{"compound": "amorphous phase of InGaZnO4 (270 K/ps quench)", "system": "O atom (bonded to 2 Ga and 1 Zn; 3.69 Å from the defect) at interstitial H (charge +1; as a hydroxyl; nearest metals Ga at 2.5 Å, In at 2.7 Å, Zn at 3.0 Å, In at 3.2 Å and Ga at 3.6 Å)", "method": "HSE06 on r2SCAN geometries", "remark": "such values missed their lab check; a learned potential made the glass", "¹⁷O quadrupole coupling constant (C_Q) [MHz]": 4.74}